r2SCAN+rVV10 run on InScSe₂ [No. 166] finished: G = 28 GPa, Young's modulus E = 71 GPa
r²SCAN run on TaMn3 [Fm-3m] finished: volume = 14.9 Å3/atom